We ran LDA on Ta2NiPtSi2 (space group P-4m2) (remark: doubtful: it includes the strain energy of another functional's geometry) and found that its enthalpy of mixing ΔH<sub>mix</sub> from the F-43m end members TaPtSi and TaNiSi is -7.499 meV/atom.
We ran PBEsol+DMFT on Ti on the Zr site (Ti<sub>Zr</sub>) in YZr<sub>2</sub>Ga<sub>9</sub> (space group P4/mmm, No. 123) (1 in every 4 substituted) and found that its largest persistent d-electron local moment in the paramagnet is 0.143 Bohr magnetons and its highest instantaneous on-site magnetic moment of the d electrons is 1.640 Bohr magnetons.
When a (11-20)-oriented surface of ScCuOS (space group R-3m, No. 166) (film thickness 5.4 Å) is calculated with HSE06, the ionization potential is 4.9 eV.
When a neutral Sc monovacancy (V<sub>Sc</sub>) in ScIr<sub>2</sub>NiB (space group P4/mmm, No. 123) (30-atom simulation cell) is calculated with LDA (remark: doubtful: the average over energy may be far from the value at the Fermi level itself, and can even change the other way), the DOS near E<sub>F</sub> (about ±0.4 eV) is 0.565 states/eV per atom.